Mg3Se2Te (Imm2) | AM05 | atomic volume 28.7 A^3/atom
Rh2SrB2N (I4/mmm), external pressure of 10 GPa | LAK | electronic density of states near the Fermi level (within about 0.2 eV) 0.217 states/eV per atom
ZrBa6Se8 (Fm-3m) | r2SCAN | mass density 4.631 g/cm^3 | average nearest-neighbour interatomic distance 3.030 angstrom | unit cell dimension a 13.04 angstrom | mean Se NN distance 2.890 angstrom
In3Ga3As4Bi2 (P3m1) | LDA (remark: doubtful: it includes the strain energy of another functional's geometry) | ΔH_f -0.09 eV per atom
HfMgN2 (R-3m) | MACE-MPA-0 (machine-learned potential) | ΔH_f -1.51 eV per atom
SnHg4Se2Te3 (Cm) | HSE06 (remark: doubtful: it includes the strain energy of another functional's geometry) | ΔH_f -0.19 eV per atom
Ta2SiP (P4mm), in the W2SiP lattice | PBEsol | electron-phonon resistivity at 300 K 18.9 μΩ cm
GaPtSc (P63/mmc) | MACE-MPA-0 (machine-learned potential) | elastic stiffness constant C44 31.05 GPa | Hill-averaged Poisson ratio 0.337 | longitudinal wave speed c_L in a polycrystal 4.083 km s⁻¹ | polycrystalline shear wave velocity 2.027 km s⁻¹ | Debye temperature from elastic constants 261.9 K
PdInSn (Cmmm) | PBEsol | atomic volume 21.2 A^3/atom
Cu2CaSi2N (I4/mmm) | MS2 | calculated energy band gap 0.00 eV
MoTa2B4 (Immm) | SevenNet-l3i5 (machine-learned potential) | lowest Γ-point phonon frequency excluding acoustic modes (imaginary reported as negative) 78.50 cm⁻¹
V4N3 (I4/mmm) | PET-OMat-S (machine-learned potential) | atomic volume 9.6 A^3/atom
GaInSc2N4 (R-3m) | PBEsol | calculated energy band gap 1.62 eV
enargite-type Cu3PS4 | B3PW91 | calculated energy band gap 2.64 eV
HfRu2Si2 (I4/mmm) | HSE06 | lowest Γ-point phonon frequency excluding acoustic modes (imaginary reported as negative) 96.01 cm⁻¹
SrGe2Br6 (C2/m) | rVV10 | effective mass of electrons 0.59 mₑ
PtCuRh4Sc2B2 (I4/mmm) | r²SCAN+SOC | ΔH_f -0.71 eV per atom
ZrYGe (P4/nmm) | PET-OMAD-S (machine-learned potential) (remark: without LO-TO splitting) | ω_max(Γ) 225 cm⁻¹
Co2Cu5Ni (P2/m) | r2SCAN | calculated energy band gap 0.00 eV
Hg4SeSPo2 (I-4) | PET-MAD-S 1.6+D3(BJ) (machine-learned potential) | lowest Γ-point phonon frequency excluding acoustic modes (imaginary reported as negative) 11.56 cm⁻¹
TiAgKF6 (P312) | PBEsol | bulk modulus B 23 GPa
SnSi3CGe3 (Pm) | GFN1-xTB (tight binding) | atomic volume 21.0 A^3/atom
cristobalite-type BAsO4, ε_biax = -2.4% in the (110) plane | RS-DDH | calculated lowest direct band-gap energy E_dir 8.549 eV
Cd4SSe2Te (P4/mmm) | HSE06 | electronic density of states near the Fermi level (within about 0.2 eV) 0.061 states/eV per atom